First-principles data

Q: What does HSE06 ΔSCF on r2SCAN+rVV10 geometries give for a surface Ge atom (bonded to 3 Ge, and to N of the adsorbate; 0.6 Å below the adsorbate-free surface's top heavy atom; one of 2 alike) beside intact adsorbed HfCp(NMe2)3 on p(2×2) asymmetric-dimer reconstruction of clean Ge(100) (areal coverage of 0.78 per square nanometer) (remark: its lab check passed, but had no case like this; partly dissociated, with a bond stretched by over 18%; a 3p hole stands in for the 3d one)?
A: The Ge 3d5/2 binding energy (referenced to the vacuum level of the adsorbate-free surface, calibrated to one measured line) is 34.17 eV and the binding energy offset of the germanium 3d5/2 photoemission peak from the substrate's own peak is 0.35 eV.

Task: estimate the HSE06 ΔSCF on r2SCAN+rVV10 geometries result for a surface Ge atom (bonded to H and 2 Ge, and to Cl of the adsorbate; 1.6 Å below the adsorbate-free surface's top heavy atom) beside reacted Cl2 (split into Cl (on Ge) and Cl (on Si)) on OH/H-terminated Si0.5Ge0.5(100) (OH on Si and H on Ge of each dimer, alternating sides along the row) (areal coverage of 0.82 per square nanometer) (remark: one random arrangement of the alloy; a 3p hole stands in for the 3d one; other products may be lower).
Answer: Ge 3d5/2 binding energy (referenced to the vacuum level of the adsorbate-free surface, calibrated to one measured line) 34.33 eV and binding energy offset of the germanium 3d5/2 photoemission peak from the substrate's own peak 0.91 eV